DFT results

According to r2SCAN molecular dynamics, the recoil ejection of OH from the surface of α-cristobalite SiO2(101) with 2.4 OSiMe3 and 2.4 OH per nm² (kick along the outward normal to the group OH as a whole, which has 1 O-Si bond to the surface and whose O lies 4.38 Å below the highest atom, 1.63 nm² cell at 0 K, one trajectory after a recoil of 7.402 eV) has a greatest force pulling the OH back of 4.69 eV/Å, a rise of the OH at the greatest force of 0.45 Å, an angle of its flight from the normal (as the OH comes clear) of 30 degrees, a kinetic energy of its lateral motion (as the OH comes clear) of 0.14 eV, a kinetic energy of its rotation and vibration (as the OH comes clear) of 0.02 eV and a kinetic energy of the slab (as the OH comes clear) of 0.52 eV.